{"formula": "TlFeIrO6", "sg": "P312", "xc": "r2SCAN+U", "field gradient Vzz (Tl) [×10²¹ V/m²]": 4.08, "field gradient's asymmetry (Tl)": 0.49, "field gradient Vzz (Fe) [×10²¹ V/m²]": 2.01, "field gradient's asymmetry (Fe)": 0.23, "field gradient Vzz (O) [×10²¹ V/m²]": 7.56, "field gradient's asymmetry (O)": 0.77}
{"formula": "Ba2PtSn", "sg": "P21/m", "xc": "r2SCAN", "field gradient Vzz (Sn) [×10²¹ V/m²]": 4.79, "field gradient's asymmetry (Sn)": 0.76}
{"formula": "Nb-Pt-Ga compound Nb₆PtGa", "sg": "I4/mmm", "xc": "r2SCAN", "field gradient Vzz (Ga) [×10²¹ V/m²]": -5.64, "field gradient's asymmetry (Ga)": 0.00, "quadrupole coupling size (Ga) [MHz]": 23.3, "highest NQR line (Ga) [MHz]": 11.7}
{"formula": "PbGa2HfCl8", "sg": "P2/m", "xc": "r2SCAN+rVV10", "field gradient Vzz (Hf) [×10²¹ V/m²]": -19.6, "field gradient's asymmetry (Hf)": 0.11, "quadrupole coupling size (Hf) [MHz]": 1595, "highest NQR line (Hf) [MHz]": 341}
{"formula": "BaSiTeO6", "sg": "P312", "xc": "r2SCAN", "field gradient Vzz (Ba) [×10²¹ V/m²]": -18.3, "field gradient's asymmetry (Ba)": 0.00, "quadrupole coupling size (Ba) [MHz]": 104, "highest NQR line (Ba) [MHz]": 52.1, "field gradient Vzz (Si) [×10²¹ V/m²]": 0.039, "field gradient's asymmetry (Si)": 0.00}
{"formula": "AlGa₂RuSc₃Ge₂", "sg": "Amm2", "xc": "r2SCAN", "field gradient Vzz (Ge) [×10²¹ V/m²]": -6.10, "field gradient's asymmetry (Ge)": 0.53, "quadrupole coupling size (Ge) [MHz]": 28.9, "highest NQR line (Ge) [MHz]": 4.71}
{"formula": "C2H6O2N4", "sg": "P21/c", "xc": "r2SCAN+rVV10", "field gradient Vzz (C) [×10²¹ V/m²]": 2.71, "field gradient's asymmetry (C)": 0.38, "field gradient Vzz (O) [×10²¹ V/m²]": -13.1, "field gradient's asymmetry (O)": 0.63, "quadrupole coupling size (O) [MHz]": 8.13, "highest NQR line (O) [MHz]": 2.29}
{"formula": "ThCuAsO", "sg": "P4/nmm", "xc": "r2SCAN", "field gradient Vzz (Th) [×10²¹ V/m²]": 14.2, "field gradient's asymmetry (Th)": 0.00, "quadrupole coupling size (Th) [MHz]": 1067, "highest NQR line (Th) [MHz]": 320, "field gradient Vzz (Cu) [×10²¹ V/m²]": 0.28, "field gradient's asymmetry (Cu)": 0.00}
{"formula": "Na₂Mg₂Fe₂S₃O₂₄Se₃", "sg": "R3", "xc": "r2SCAN+U", "field gradient Vzz (Se) [×10²¹ V/m²]": 4.46, "field gradient's asymmetry (Se)": 0.75, "field gradient Vzz (S) [×10²¹ V/m²]": 1.86, "field gradient's asymmetry (S)": 0.93, "quadrupole coupling size (S) [MHz]": 3.13, "highest NQR line (S) [MHz]": 1.77}
{"formula": "Y-Ag-Al compound YAg₂Al₃", "sg": "P6/mmm", "xc": "r2SCAN", "field gradient Vzz (Y) [×10²¹ V/m²]": 3.89, "field gradient's asymmetry (Y)": 0.00, "field gradient Vzz (Ag) [×10²¹ V/m²]": -3.68, "field gradient's asymmetry (Ag)": 0.00, "field gradient Vzz (Al) [×10²¹ V/m²]": -0.36, "field gradient's asymmetry (Al)": 0.66}
{"formula": "rhodium tantalum germanide Rh₂TaGe", "sg": "I4/mmm", "xc": "r2SCAN", "field gradient Vzz (Rh) [×10²¹ V/m²]": 1.19, "field gradient's asymmetry (Rh)": 0.00, "field gradient Vzz (Ta) [×10²¹ V/m²]": -4.96, "field gradient's asymmetry (Ta)": 0.00, "quadrupole coupling size (Ta) [MHz]": 381, "highest NQR line (Ta) [MHz]": 81.5}
{"formula": "K5RhO4", "sg": "Pmmn", "xc": "r2SCAN", "field gradient Vzz (Rh) [×10²¹ V/m²]": 9.12, "field gradient's asymmetry (Rh)": 0.66}